AlHTe in I4₁22
functional: r²SCAN
density: 2.91 g/cm³
energy above competing phases: 128 meV/atom
cohesive energy: 2.95 eV/atom

NaLiMnO₂ in P-4m2
functional: r²SCAN
density: 2.97 g/cm³
energy above competing phases: 93 meV/atom
cohesive energy: 4.07 eV/atom

orthorhombic yttrium manganate in Pnma
functional: r²SCAN+U+rVV10
density: 5.65 g/cm³
energy above competing phases: -37 meV/atom
measured: YMnO3 (hexagonal, P63cm): density = 5.14 g/cm³ (single crystal)

TiCoH₄ in P4/nmm
functional: r²SCAN
density: 4.88 g/cm³
energy above competing phases: 80 meV/atom
cohesive energy: 3.32 eV/atom
states at Fermi level: 0.09 per eV per atom